Calculated properties

Compound; System; Theory; Remark; Result
clean ruthenium (0001) surface; "reaction Hf(NMe2)4 → C8H23HfN4* + H* (by C-H scission; Hf(NMe2)4 = tetrakis(dimethylamido)hafnium) at a full inhibitor layer of (dimethylamino)trimethylsilane (bound by SiMe3(NMe2) → SiC5H14N* + ½ H2; 1.9 per nm²), less one molecule per cell,, at a gas pressure of 10 Pa, in a 1.57 nm² simulation cell"; transition-state theory on rev-vdW-DF2//r2SCAN+rVV10; "not checked against measurements; an unconfirmed saddle; the inhibitors move aside, over an unknown barrier; with estimated vibrations"; "log10 of the net turnover frequency in s⁻¹ at 150 °C, neglecting competing reactions 4.1; log10 of the net turnover frequency in s⁻¹ at 250 °C, neglecting competing reactions 4.1; log10 of the net turnover frequency in s⁻¹ at 350 °C, neglecting competing reactions 4.0"
amorphous HfO2 with 6.7 OH per nm²; "reaction O-H* + Ru(EtCp)2 → O-Ru(EtCp)* + EtCpH (Ru(EtCp)2 = bis(ethylcyclopentadienyl)ruthenium) at a full inhibitor layer of aniline (bound by aniline + OH* → C6H6N* + H2O; 4.2 per nm²), 1.19 nm² cell, gas at 10 Pa"; transition-state theory on rev-vdW-DF2//r2SCAN+rVV10; "not checked against measurements; from a constrained structure, not a true saddle; one patch of a glass that a learned potential made; the final products' energy is unknown; with estimated vibrations"; "log10 of the net turnover frequency in s⁻¹ at 150 °C, neglecting competing reactions -58.3; log10 of the net turnover frequency in s⁻¹ at 250 °C, neglecting competing reactions -47.5; log10 of the net turnover frequency in s⁻¹ at 350 °C, neglecting competing reactions -40.2"
a-SiO2 slab with 4.1 surface OH per nm²; reaction OH* + Hthd → thd* + H2O (Hthd = 2,2,6,6-tetramethyl-3,5-heptanedione (enol)), at a gas pressure of 10 Pa, in a 1.45 nm² simulation cell; transition-state theory on HSE06-D3(BJ)//r2SCAN+rVV10; "r2SCAN+rVV10 missed its lab check on sticking probabilities; one patch of a glass that a learned potential made; the slab has a lower form"; "log10 of the net turnover frequency in s⁻¹ at 150 °C, neglecting competing reactions -3.5; log10 of the net turnover frequency in s⁻¹ at 250 °C, neglecting competing reactions -2.9; log10 of the net turnover frequency in s⁻¹ at 350 °C, neglecting competing reactions -2.9; log10 of the net turnover frequency in s⁻¹ at 450 °C, neglecting competing reactions -2.8"
clean tungsten (110) surface; "reaction WCl5 → WCl4* + Cl* at a full inhibitor layer of aniline (bound by aniline → C6H6N* + ½ H2; 2.0 per nm²), at a gas pressure of 10 Pa, in a 1.48 nm² simulation cell"; transition-state theory on optB88-vdW//r2SCAN+rVV10; "not checked against measurements; from a constrained structure, not a true saddle; the inhibitors move aside, over an unknown barrier; the product can fall back, so it assumes a further step that takes 1 s; with estimated vibrations"; "log10 of the net turnover frequency in s⁻¹ at 250 °C, neglecting competing reactions 3.1; log10 of the net turnover frequency in s⁻¹ at 400 °C, neglecting competing reactions 2.4; log10 of the net turnover frequency in s⁻¹ at 550 °C, neglecting competing reactions 2.0"
(110)-oriented silicon terminated with one hydrogen per topmost surface atom; reaction Si-H* + SnCl4 → Si-SnCl3* + HCl, at a gas pressure of 10 Pa, in a 1.25 nm² simulation cell; transition-state theory on r2SCAN+rVV10; "this method missed its lab check on sticking probabilities; with estimated vibrations"; "log10 of the net turnover frequency in s⁻¹ at 150 °C, neglecting competing reactions -18.0; log10 of the net turnover frequency in s⁻¹ at 250 °C, neglecting competing reactions -14.6; log10 of the net turnover frequency in s⁻¹ at 350 °C, neglecting competing reactions -12.2; log10 of the net turnover frequency in s⁻¹ at 450 °C, neglecting competing reactions -10.5"
a-Al2O3 slab with 7.2 surface OH per nm²; reaction OH* + OctSH → C8H17S* + H2O (OctSH = 1-octanethiol), at a gas pressure of 10 Pa, in a 2.22 nm² simulation cell; transition-state theory on ωB97M-V//r2SCAN+rVV10; "r2SCAN+rVV10 missed its lab check on sticking probabilities; a lower path may exist; one patch of a glass that a learned potential made; the slab has a lower form"; "log10 of the net turnover frequency in s⁻¹ at 150 °C, neglecting competing reactions -2.3; log10 of the net turnover frequency in s⁻¹ at 250 °C, neglecting competing reactions -2.3; log10 of the net turnover frequency in s⁻¹ at 350 °C, neglecting competing reactions -2.4; log10 of the net turnover frequency in s⁻¹ at 450 °C, neglecting competing reactions -2.5"
amorphous InGaZnO4 with 6.9 OH per nm²; "reaction [C4H9S]* + MoO2Cl2 → Cl* + [C4H9S]MoO2Cl at a full inhibitor layer of butanethiol (bound by BuSH + OH* → C4H9S* + H2O; 5.2 per nm²), 1.16 nm² cell, gas at 10 Pa"; transition-state theory on r2SCAN+rVV10; "not checked against measurements; from a constrained structure, not a true saddle; one patch of a glass that a learned potential made; the slab has a lower form; the top may be a constrained point on the way into the layer; with estimated vibrations"; "log10 of the net turnover frequency in s⁻¹ at 250 °C, neglecting competing reactions -0.4; log10 of the net turnover frequency in s⁻¹ at 400 °C, neglecting competing reactions -0.4; log10 of the net turnover frequency in s⁻¹ at 550 °C, neglecting competing reactions -0.3"
pristine (100) surface of TiN; "reaction HfCl4 → HfCl4* (between the inhibitors) at a full inhibitor layer of acetylacetone (enol) (bound by Hacac → C5H7O2* + ½ H2; 3.4 per nm²), less one molecule per cell,, at a gas pressure of 10 Pa, in a 1.78 nm² simulation cell"; transition-state theory on optB88-vdW//r2SCAN+rVV10; "not checked against measurements; from a constrained structure, not a true saddle; the top may be a constrained point on the way into the layer; with estimated vibrations"; "log10 of the net turnover frequency in s⁻¹ at 150 °C, neglecting competing reactions 4.2; log10 of the net turnover frequency in s⁻¹ at 250 °C, neglecting competing reactions 4.1; log10 of the net turnover frequency in s⁻¹ at 350 °C, neglecting competing reactions 2.4"